First-principles data

Within HSE06 on r2SCAN geometries, an O atom (neighbours Ga at 1.86 Å (which has 4 O), Ga at 1.87 Å (3 O), Ga at 1.94 Å (4 O); 3.0 Å from the defect) at an O vacancy holding two H (charge +1; as H2; the missing O was bonded to 1 Ga and 2 Zn; nearest metals Ga at 1.8 Å, Zn at 2.6 Å, Zn at 2.8 Å, In at 3.1 Å and Ga at 3.7 Å) in a-InGaZnO4 (low density, 4.75 g/cc) (remark: not checked against measurements; a learned potential made the glass; the structure isn't a minimum in HSE06; this form is never the stable one in HSE06) is found to have an isotropic ¹⁷O hyperfine coupling of -44.7 MHz, a principal ¹⁷O hyperfine value (smallest in size) of -33.3 MHz, a principal ¹⁷O hyperfine value (middle in size) of -33.7 MHz and a principal ¹⁷O hyperfine value (largest in size) of -67.3 MHz.